Computed values

At the SevenNet-l3i5 (machine-learned potential) level, Co2FeAl (Fm-3m) (-3.6% uniaxial strain along [001]) shows a total energy per atom referenced to zero strain of 2.166 meV per atom and a uniaxial stress (+ tensile, − compressive) of -1.903 GPa.
At the PET-OMAD-S (machine-learned potential) level, PdCu4Sb (F-43m) (+1.12% shear strain between [001] and [110]) shows a total energy per atom referenced to zero strain of 0.182 meV per atom and a shear stress of 0.414 GPa.
According to PET-MAD-S 1.6 (machine-learned potential), Cs2PbCl2At2 (I4/mmm) (-2% uniaxial strain along [110]) has a total energy per atom referenced to zero strain of 1.449 meV per atom and a uniaxial stress (+ tensile, − compressive) of -0.511 GPa.
According to PET-OMat-S (machine-learned potential), Pb2SeTe (P4/nmm) (+2.4% biaxial strain in the (001) plane, other dimensions held) has a total energy per atom referenced to zero strain of 11.99 meV per atom and an average in-plane stress (tensile positive) of 2.258 GPa.
According to r2SCAN+D3(BJ), 1T-HfS2 (+3.6% strain along [1-100], no Poisson relaxation) has a total energy per atom referenced to zero strain of 12.86 meV per atom and a uniaxial stress (+ tensile, − compressive) of 5.161 GPa.
According to r2SCAN+D3(BJ), ordered Ga0.5Al0.5As (P3m1) ((0001) plane strained biaxially by +1%) has a total energy per atom referenced to zero strain of 2.520 meV per atom and an average in-plane stress (tensile positive) of 1.741 GPa.
At the PET-OMat-S (machine-learned potential) level, CdZn3Se3Te (Pmm2) (+2.4% uniaxial strain along [010]) shows a total energy per atom referenced to zero strain of 2.797 meV per atom and a uniaxial stress (+ tensile, − compressive) of 1.404 GPa.
According to optPBE-vdW, MgO (Fm-3m) (+2% uniaxial strain along [001], other dimensions held) has a total energy per atom referenced to zero strain of 2.921 meV per atom and a uniaxial stress (+ tensile, − compressive) of 5.049 GPa.